First-principles data

Crystal & Symmetry & Functional & Lowest zone-center optical phonon frequency (negative if imaginary) [1/cm] \\
\hline
F5 K1 Zn2 & Immm, no. 71 & PET-MAD-S 1.6 (machine-learned potential) & 16.26 \\